Calculations on SmAcO2I2 (#51) with DFT-r2SCAN yield a formation enthalpy of -3.02 eV per atom.

With r2SCAN+U+rVV10, we obtain for Pb2Mn5O12 (#2) a volume of 13.0 A^3/atom.

With DFT-HSE06, we obtain for InP2O2N3 (Cm) a calculated smallest direct band-gap energy E_g,dir of 5.10 eV and a calculated E_g^SOC of 5.10 eV.

Experiment gives Ag2CdGeS4 (Pna21) a band gap of 2.32 eV (orthorhombic, Pna2_1). With DFT-HSE06, we obtain for Ag2CdGeS4 (Pna21) a calculated smallest direct band-gap energy E_g,dir of 2.04 eV and a calculated E_g^SOC of 2.02 eV.

With r2SCAN+rVV10, we obtain for CsIr4Al3Ge (#129) a mass density of 10.94 g/cm³, an energy relative to competing phases of 5 meV atom⁻¹, an atomization energy per atom of 5.94 eV per atom and a total DOS at the Fermi energy of 0.21 per eV per atom.

Calculations on CaAl3SiN5 (P21) with DD-r2SCANH yield a calculated VBM–CBM gap of 5.98 eV.

As measured, MgO (NaCl type, Fm-3m) has a formation enthalpy of -601.7 kJ/mol, or -3.118 eV/atom (298 K). With DFT-r2SCAN, we obtain for MgO (P63/mmc) a formation enthalpy of -2.91 eV per atom.

Calculations on Be2GeSiAs4 (#5) with DFT-HSE06 yield a calculated VBM–CBM gap of 1.53 eV.

With HSEsol, we obtain for NaPt2Au3O6 (#12) a formation enthalpy of -0.53 eV per atom.

With G₀W₀@r2SCAN, we obtain for InCrNbO7 (#2) a calculated electronic energy gap E_g in the G0W0 approximation of 4.85 eV.

Calculations on Zn2InAl3Se8 (#5) with r2SCAN+rVV10 yield a mass density of 4.66 g/cm³, an energy relative to competing phases of 18 meV atom⁻¹ and an atomization energy per atom of 3.67 eV per atom.

Calculations on KTiON (Pbca) with DFT-r2SCAN yield a mass density of 2.96 g/cm³ and an atomization energy per atom of 5.29 eV per atom.

Calculations on the YRu5Al7(110) surface (#44) with DFT-PBEsol yield a surface energy per unit area of 2.02 J m-2.

Calculations on the (100) surface of LuZr2NiPt2Sn2Bi (C2221) (no spin) with DFT-r2SCAN (remark: may be polar) yield a surface energy per unit area of 1.60 J m-2.

With DFT-r2SCAN, we obtain for Ca2CdO3 (#63) a G-modulus of 31 GPa and a Young's modulus of 84 GPa.

With DFT-r2SCAN, we obtain for Sc2Cr2C3 (C2/m) a G-modulus of 94 GPa and a Young's modulus of 239 GPa.